First-principles data

crystal, case, functional, remark, quadrupole coupling C_Q of ¹¹⁵In [MHz], field-gradient asymmetry η
amorphous InGaZnO4 cooled from the melt at 3 K/ps, "In atom (neighbours O at 2.03, 2.11, 2.17 and 2.23 Å; H at 2.02 Å; nearest metal In at 3.14 Å; 2.02 Å from the defect) at an O vacancy holding one H (charge +1; as H on metal; the missing O was bonded to 3 In; nearest metals In at 2.1 Å, In at 2.1 Å, In at 2.2 Å, Zn at 2.9 Å and Ga at 3.4 Å)", r2SCAN, "such values missed their lab check, which had only other elements; a learned potential made the glass", 201, 0.48